r²SCAN gives a strontium atom occupying a tantalum lattice site (Sr_Ta) in AlCo2Ta (Fm-3m, No. 225) (1 of 8 replaced) a substitution energy E_sub of 4.22 eV.
MACE-MPA-0 (machine-learned potential) predicts that an iridium atom occupying a silicon lattice site (Ir_Si) in alpha-quartz SiO2 (1 of 9 replaced) (remark: doubtful) has a substitution energy E_sub of 9.60 eV.
BLYP+D3 gives an aluminum atom occupying a mercury lattice site (Al_Hg) (site 2 of 2) in Hg2Cd4Se5Te (P3m1, No. 156) (1 of 6 replaced) (remark: doubtful: it includes the strain energy of another functional's geometry) a substitution energy E_sub of -1.65 eV.
r²SCAN gives an iridium atom occupying a tin lattice site (Ir_Sn) in SnS2 (I41/amd, No. 141) (1 of 8 replaced) a substitution energy E_sub of 0.22 eV.
SOGGA predicts that Hf substituting for V in Na3VF6 (P21/c) (1 in 4) (remark: doubtful: it includes the strain energy of another functional's geometry) has a substitution energy E_sub of -3.51 eV.
optPBE-vdW gives a thallium atom occupying an indium lattice site (Tl_In) in Ga3InIr4La2 (P-4m2, No. 115) (1 of 4 replaced) (remark: doubtful: it includes the strain energy of another functional's geometry) a substitution energy E_sub of 0.99 eV.
r²SCAN gives Ir substituting for Co in AuCoS2 (P63/mmc) (1 in 8) a substitution energy E_sub of 0.24 eV.
N12 gives a phosphorus atom occupying a sulfur lattice site (P_S) in Y2S2Se (Immm, No. 71) (1 of 14 replaced) (remark: doubtful: it includes the strain energy of another functional's geometry) a substitution energy E_sub of 3.21 eV.
r²SCAN+D3(BJ) predicts that an arsenic atom occupying a selenium lattice site (As_Se) (site 5 of 5) in ZrHf4S5Se5 (Cm, No. 8) (1 of 10 replaced) has a substitution energy E_sub of 2.42 eV.
r²SCAN predicts that a tin atom occupying a zirconium lattice site (Sn_Zr) (site 1 of 2) in Zr4C2TeSe (P-6m2, No. 187) (1 of 16 replaced) has a substitution energy E_sub of 5.39 eV.
optB88-vdW gives a zirconium atom occupying an yttrium lattice site (Zr_Y) (18-fold site) in Cu5Pd5Y2 (Pmmm, No. 47) (1 of 4 replaced) (remark: doubtful: it includes the strain energy of another functional's geometry) a substitution energy E_sub of 1.44 eV.
GGA-PBEsol gives an antimony atom occupying an indium lattice site (Sb_In) in InNi3 (Pm-3m, No. 221) (1 of 8 replaced) a substitution energy E_sub of -0.71 eV.
GGA-PBEsol gives Ga substituting for Al (next to 6 Al, 4 Ni and 4 Ru) in RuRhNiAl3 (P4mm) (1 in 12) a substitution energy E_sub of 0.57 eV.
r²SCAN+rVV10 gives a selenium atom occupying a tellurium lattice site (Se_Te) (site 2 of 2) in Al2CaTe4 (Cccm, No. 66) (1 of 16 replaced) a substitution energy E_sub of -0.71 eV.
PET-OMat-S (machine-learned potential) gives a germanium atom occupying a boron lattice site (Ge_B) (next to 1 C) in B6C (R-3m, No. 166) (1 of 48 replaced) (remark: doubtful: the cell isn't fully relaxed) a substitution energy E_sub of 2.41 eV.
HSE gives Au substituting for Cu in Ba2IrCu (R3m) (1 in 7) a substitution energy E_sub of -0.54 eV.